Calculated properties

At the transition-state theory on r2SCAN+rVV10 (no better than guessing on published processes) level, the initial uptake of bis(cyclopentadienyl)ruthenium with no inhibitor on bare Ru(0001) versus hydroxylated wurtzite ZnO(0001), with 5.6 bridging OH per nm² (precursor pressure of 10 Pa) (remark: this method missed its lab check on sticking probabilities; first steps on ideal surfaces, not a film's selectivity; the limits are for a further step that takes 1 s or no time; this approach missed its lab check on selectivity; uptake on Ru(0001) may be too high) shows a lower limit of log10 of the uptake-rate ratio Ru(0001)/ZnO at 150 °C of 13.2, a lower limit of log10 of the uptake-rate ratio Ru(0001)/ZnO at 250 °C of 11.6, a lower limit of log10 of the uptake-rate ratio Ru(0001)/ZnO at 350 °C of 10.4, an upper limit of log10(R_Ru(0001)/R_ZnO) for uptake at 150 °C of 16.9, an upper limit of log10(R_Ru(0001)/R_ZnO) for uptake at 250 °C of 14.0 and an upper limit of log10(R_Ru(0001)/R_ZnO) for uptake at 350 °C of 12.4.